Compound & System & Method & Remark & Excess s-electron population in the atomic sphere over that of the same atom in the absence of the defect \\
\hline
low-density non-crystalline InGaZnO4 (mass density 5.24 g/cm³) & In atom (with a share of the trapped electrons; neighbours O at 2.13, 2.29 and 2.50 Å; nearest metal Zn at 3.02 Å; 3.78 Å from the defect) at interstitial H (charge -1; as a hydroxyl; nearest metals Zn at 2.5 Å, In at 2.7 Å, In at 2.9 Å, Zn at 3.0 Å and In at 3.4 Å) & r²SCAN & a learned potential made the glass; the structure isn't a minimum in HSE06; it may ionize in a larger cell; metals trap two of the electrons, and in HSE06 such forms are almost never as stable as charge +1 & 0.27 \\